Computed values

DFT (r2SCAN) gives orthorhombic Sc6Ru5In intermetallic (#71) a density of 7.20 g cm⁻³, a formation energy ΔE_cp relative to the most competing phases of -3 meV atom⁻¹, an energy of cohesion of 5.44 eV/atom and a N(E_F) of 0.37 per eV per atom. DFT (r2SCAN) predicts that rhombohedral W6Mo intermetallic (#148) has a density of 17.95 g cm⁻³, a formation energy ΔE_cp relative to the most competing phases of 4 meV atom⁻¹, an energy of cohesion of 7.65 eV/atom and a N(E_F) of 0.40 per eV per atom. BEEF-vdW gives orthorhombic GdCuGa2 intermetallic (#63) a density of 7.94 g cm⁻³, a formation energy ΔE_cp relative to the most competing phases of 19 meV atom⁻¹ and a N(E_F) of 0.43 per eV per atom. DFT (r2SCAN) gives orthorhombic copper tungsten nitride (CuW23N48) (#21) a density of 5.50 g cm⁻³, a formation energy ΔE_cp relative to the most competing phases of 284 meV atom⁻¹, an energy of cohesion of 5.96 eV/atom and a N(E_F) of 0.09 per eV per atom. DFT (r2SCAN) predicts that orthorhombic Hg3Cd2 intermetallic (#43) has a density of 11.01 g cm⁻³, a formation energy ΔE_cp relative to the most competing phases of 14 meV atom⁻¹, an energy of cohesion of 0.69 eV/atom and a N(E_F) of 0.31 per eV per atom. r²SCAN+rVV10 predicts that orthorhombic potassium zinc telluride (K2Zn3Te4) (#72) has a density of 4.69 g cm⁻³, a formation energy ΔE_cp relative to the most competing phases of 20 meV atom⁻¹ and an energy of cohesion of 2.67 eV/atom. r²SCAN+D4 gives GaGeSe (R-3m) a density of 5.07 g cm⁻³ and a formation energy ΔE_cp relative to the most competing phases of 8 meV atom⁻¹. DFT (r2SCAN) predicts that Sr4Co3O10 (P21/c) has a density of 5.48 g cm⁻³, a formation energy ΔE_cp relative to the most competing phases of -2 meV atom⁻¹ and an energy of cohesion of 5.08 eV/atom.